DFT results

- CuGe2P3 [Cc]: DFT (r2SCAN) electron effective mass m* along a direction tilted 34° from the reciprocal axis a* 0.14 mₑ, m_e* along b 0.26 mₑ, conduction-band effective mass at 34° from the c axis 0.27 mₑ
- Cs2Li2CdCl6 [C2/m]: r²SCAN+rVV10 electron effective mass m_e* at 6° from the (001) normal 0.41 mₑ, m_e* along b 0.49 mₑ, conduction-band effective mass at 6° from the a axis 0.80 mₑ
- Sn3(AsO4)F3 [R3]: DFT (r2SCAN) conduction-band effective mass parallel to the ab plane 1.3 mₑ, electron effective mass along c 1.9 mₑ
- Zn2ScO2(PO4) [C2/c]: DFT (r2SCAN) effective mass m_n* for electrons 12° away from [101] 0.45 mₑ, effective mass m_n* for electrons 22° away from [10−1] 0.46 mₑ, m_e* along b 0.51 mₑ
- CsCuF6 [R-3m]: DFT (r2SCAN) conduction-band effective mass parallel to the ab plane 5.8 mₑ, electron effective mass along c 8.8 mₑ
- C14H10N4O4 [P-1]: r²SCAN+rVV10 electron effective mass m* along a direction tilted 6° from the reciprocal axis a* 3.0 mₑ, conduction-band effective mass at 6° to the b direction 7.1 mₑ, electron effective mass m_e* at 5° from the (001) normal 38 mₑ
- K2PmTbSe4 [P2/m]: r²SCAN+rVV10 m_e* along b 0.48 mₑ, conduction-band effective mass at 3° from the a axis 0.50 mₑ, electron effective mass m_e* at 3° from the (001) normal 0.76 mₑ
- Na3Ag2SbO6 [C2/m]: DFT (r2SCAN) m_e* along b 6.3 mₑ, electron effective mass along a 10 mₑ
- RbAs4O6At [P6/mmm]: r²SCAN+rVV10 conduction-band effective mass parallel to the ab plane 0.33 mₑ, electron effective mass along c 0.97 mₑ
- CsAuP2S7 [C2/c]: r²SCAN+rVV10 conduction-band effective mass at 29° from the a axis 2.0 mₑ, m_e* along b 2.8 mₑ, electron effective mass along [10−1] 5.1 mₑ
- Mn4SnO8 [C2/m]: r²SCAN+U m_e* along b 1.0 mₑ, effective mass m_n* for electrons 18° away from [101] 3.3 mₑ, effective mass m_n* for electrons 14° away from [10−1] 24 mₑ
- C30H24Cl2CuN4O2 [P-1]: r²SCAN+rVV10 electron effective mass m* along a direction tilted 13° from the reciprocal axis a* 4.0 mₑ, conduction-band effective mass at 6° to the b direction 10 mₑ, electron effective mass m_e* at 4° from the (001) normal 39 mₑ